DFT results

## N substituting for one Ta atom at a depth of 1.3 Å in Al-terminated Al$_{3}$Ta(110), relaxed N position: off-site
r²SCAN+rVV10 on rescaled rev-vdW-DF2 geometries results
remark: the same calculation in rev-vdW-DF2 missed its lab check on pure metals
substitution energy E$_{sub}$ with NH$_{3}$ gas minus 3/2 H$_{2}$ as the N reservoir and solid Ta as the Ta reservoir: 2.59 eV
segregation energy relative to the equivalent site 4.0 Å below the surface (negative if this site is favored): 0.15 eV

## F in place of one Ti atom 0.2 Å below the Si/Ti-terminated Ti5Si3(0001) surface, F relaxes off the site
r²SCAN+rVV10 on rescaled rev-vdW-DF2 geometries results
remark: the same calculation in rev-vdW-DF2 missed its lab check on pure metals; the slab may have a lower magnetic state
formation energy of substitutional F on the Ti site relative to HF(g) − 1/2 H$_{2}$(g) and Ti(s): -0.61 eV
segregation energy relative to the equivalent site 5.1 Å below the surface (negative if this site is favored): -2.10 eV